Simulation summary

| compound | space group | system | functional | result |
|---|---|---|---|---|
| ordered Ba0.8Ca0.2Te | I4/mmm | - | HSE06 | theoretical energy gap 2.24 eV |
| Mn3Co4Ge | I4/mmm | +0.8% biaxial strain in the (100) plane | PBEsol | volume per atom 11.3 A^3/atom |